Within HSE06, the (1 1 0) surface plane of Y3AgZn2 in P4/mmm (7.5 Å slab) is found to have a computed energy gap of 0.00 eV.

TiNb2Mn3 in P4/mmm was studied in PET-OMat-S (machine-learned potential), where its C44 equals 56.62 GPa, its Poisson's ratio from the Hill-averaged bulk and shear moduli equals 0.319, its longitudinal sound velocity v_l (polycrystalline) equals 6.153 km s⁻¹, its polycrystalline transverse sound velocity equals 3.174 km s⁻¹ and its Debye temperature derived from elastic moduli equals 438.3 K.

Within PBEsol+SOC, CsNa5Bi2 in P3m1 (remark: doubtful: it includes the strain energy of another functional's geometry) is found to have a ΔE_f of -0.35 eV atom⁻¹.

Within PET-MAD-S 1.6 (machine-learned potential), the (010) surface of Sc3GaN4 in C2/m (7.8 Å film) is found to have a surface energy σ of 2.82 J/m2.

The (11-20) surface plane of Ru5Ni3 in P-6m2 (4.0 Å slab) was studied in PBEsol, where its electron work function equals 4.54 eV.

The (001) surface of Mg3WO6 in P21/c (11.3 Å film) was studied in PBEsol, where its electron affinity equals 2.78 eV.

Within r²SCAN+D3(BJ), the (1 0 0) surface plane of Pd5Zn2Si in Pbam (5.4 Å slab) (remark: doubtful: it includes the strain energy of another functional's geometry) is found to have a surface energy σ of 1.91 J/m2.

Within WC, a neutral Se monovacancy (site 2 of 6) in Mg3Cd5Se8 in Pm (32-site supercell, all Δμ = 0 relative to the elemental phases) (remark: doubtful: it includes the strain energy of another functional's geometry) is found to have a defect formation energy of 2.92 eV.

The (1 1 0) surface plane of Sc8C2O in C2/m (5.6 Å slab) was studied in HSEsol, where its electron work function equals 3.02 eV.

Within r2SCAN, Ni3Cu2Al in P-3m1 is found to have a DOS near E_F (about ±0.4 eV) of 0.815 states/eV per atom.

Within HSE06+D3(BJ), TaPt2SeS4Te in Cm (remark: doubtful: it includes the strain energy of another functional's geometry) is found to have a ΔE_f of -0.56 eV atom⁻¹.

Within PBEsol, a neutral La monovacancy in La3Pt2In3 in P-62m (24-site supercell, all Δμ = 0 relative to the elemental phases) is found to have a defect formation energy of 3.45 eV.

Within rVV10, Bi replacing Re (site 1 of 2) in MoReS2Te2 in P3m1 (on 1 of 6 sublattice sites) is found to have a DOS near E_F (about ±0.4 eV) of 0.465 states/eV per atom.

Neutral Cu on the Al site (site 1 of 3) in La2Cu3ZnAl4 in P-4m2 (30-site supercell, all Δμ = 0 relative to the elemental phases) was studied in PBEsol, where its defect formation energy equals 1.14 eV.

Y2Ag2S2TeSe in P1 was studied in MS0, where its ΔE_f equals -1.30 eV atom⁻¹.

Within r²SCAN+rVV10, neutral Ni on the Ga site in Ni5GaBi in P4/mmm (28-site supercell, all Δμ = 0 relative to the elemental phases) is found to have a defect formation energy of 1.76 eV.